DFT results

An O atom (bonded to 1 In and 2 Ga; to 1 In and 3 Ga without the defect; 1.86 Å from the defect) at an O vacancy holding one H (charge +1; as H on metal; the missing O was bonded to 2 Ga and 1 Zn; nearest metals Zn at 2.2 Å, Ga at 2.2 Å, Ga at 2.4 Å, Zn at 2.8 Å and Ga at 3.2 Å) in non-crystalline InGaZnO4 was studied in DFT (r2SCAN) (remark: such values missed their lab check; a learned potential made the glass), where its oxygen-17 quadrupolar coupling C_Q equals -4.67 MHz and its EFG asymmetry parameter η equals 0.85.